Computed values

We ran r2SCAN on WMoIrCo (Pmmm) (+2.4% biaxial strain in the (001) plane) and found that its d<sub>max</sub> from Co to its first coordination shell is 2.752 angstrom and its strain perpendicular to the (001) plane is -1.849 %.